rMS-RPBEl gives an Au-for-Co substitution (4-fold site) in hexagonal dicobalt phosphide (1 in 18) (remark: doubtful: it includes the strain energy of another functional's geometry) a substitution energy of 2.08 eV.
r2SCAN predicts that the (010) surface of FeCr2Se4 in C2/m (9.0 Å film) has a mean nearest-neighbour distance of 2.443 angstrom, a slab thickness d between the centres of the outermost atoms of 7.709 angstrom and a closest atom–atom distance of 2.403 angstrom.
rev-vdW-DF2 predicts that a two-dimensional (2D) nanosheet of InS4Sb in P2/m (3 layers) has a calculated band-gap energy of 0.21 eV.
LDA predicts that La2S2Po in P-3m1 has a calculated maximum bandgap in the neighbourhood of the Fermi energy of 1.438 eV and a calculated occupied-unoccupied gap of 1.438 eV.
SevenNet-0 (machine-learned potential) gives a N-for-O substitution in dipotassium sulfite in P-3m1 (1 in 18) a substitution energy of 3.74 eV.
r2SCAN predicts that Ag8In3Sr3 in C2/m has a lattice parameter along the a axis of 10.93 angstrom, a b-axis length of 14.23 angstrom and a lattice parameter c of 4.791 angstrom.
HSE06 gives Hf substituting for Zn in chalcopyrite ZnSnP2 in I-42d (1 in 8) a calculated maximum bandgap in the neighbourhood of the Fermi energy of 1.084 eV, a calculated occupied-unoccupied gap of 0.000 eV and a highest spin moment of any atom of 0.002 Bohr magnetons. In experiments on undoped ZnSnP2 (chalcopyrite, I-42d), the band gap is 1.45 eV.
PBEsol gives a Cl-for-S substitution (site 3 of 5) in a sheet of ordered Hf0.6Ti0.4S2 (1 in 20) (remark: doubtful) a net spin magnetisation per cell of 0.325 Bohr magnetons and a highest spin moment of any atom of 0.075 Bohr magnetons.